DD-r²SCAN predicts that a F-on-O substitution neighboring a Si-on-Hf substitution (FO–SiHf) in m-hafnium(IV) oxide (in its lowest form at each charge) (remark: not checked against measurements) has a P_min (q = +1, EF at VBM), lowest principal value of the elastic dipole tensor Pij (P > 0 for expansion) of -12.0 eV, a middle eigenvalue of the elastic dipole tensor, charge state +1, EF at the valence band maximum (positive for lattice expansion) of -10.2 eV and a largest elastic dipole eigenvalue at charge +1, Fermi energy at the valence-band maximum (positive if the lattice expands) of 5.1 eV. DFT-r2SCAN predicts that interstitial O in a stack of orthorhombic Hf0.5Zr0.5O2 between TiN(111) electrodes (2.6 Å inside the electrode from interface 1, 6.3×10¹³ per cm²) (remark: one site in one model; only metastable here; not checked against measurements) has a formation energy at the metal gate Fermi level, chemical potential from O2 molecules of 1.15 eV. PBEsol + defect scattering theory predicts that off-center F on Si's site in titanium disilicide (Cmcm) (the 4c Si site whose nearest neighbor is Si at 2.38 Å) (remark: not checked against measurements) has an orientationally averaged specific residual resistivity (dilute limit) of 55.8 μΩ cm per at.%. RPBE ΔSCF on r²SCAN+rVV10 geometries gives a surface Ni atom (bonded to 4 Si, and to C and Co of the adsorbate; level with the adsorbate-free surface's top heavy atom) beside intact adsorbed CoCp(CO)2 on clean (010)-oriented NiSi surface (Pnma convention, b shorter than a and c) (coverage 0.89 per nm²) (remark: its lab check passed, but had no case like this; the thin slab distorts; the surface is metastable, as it has a lower form; partly dissociated, with a bond stretched by over 18%; its calibration, in a metal, may not carry over; a bond of the surface opens) a Ni 2p3/2 BE (vs. EF, one-point calibration to experiment) of 853.47 eV. PBEsol on rescaled r²SCAN geometries gives a free-standing 1.37 nm thick (100) film of ZrN (Fm-3m) (6 atomic layers) (remark: this method missed its lab check on elements' work functions) a WF of 2.32 eV. HSE06 on r²SCAN geometries predicts that the twin lamella three spacings thick on (111) in gallium monophosphide (F-43m) (both faces together, repeated every 57 Å) (remark: not checked against measurements) has a calculated bandgap of the fault-free crystal of 2.258 eV. rev-vdW-DF2 gives Mo(PF3)5 adsorbed on Mo(110) already carrying 4.6 N adatoms per square nanometre (1.75 nm² cell) (remark: the layer rearranges into a higher form than its reference, and a lower one may exist; an adsorbed state may be short-lived; the search may have missed a lower arrangement of the layer) a net adsorbate charge (Bader partitioning of the electron density) of -1.72 e, a Δφ on adsorption of 0.44 eV and a highest adsorbate normal-mode frequency (harmonic approximation) of 858 cm^-1. r²SCAN+rVV10 with HSE06 band edges gives an As-on-Te substitution (AsTe) in rhombohedral diantimony tritelluride (R-3m) (on the 6c site with 3 Sb neighbours at a mean 3.00 Å, with the pure elements as reservoirs) (remark: an unsure finite-size correction; not checked against measurements) an E_form (EF at midgap) of 0.31 eV and a stable charge state q at midgap EF of -1 e.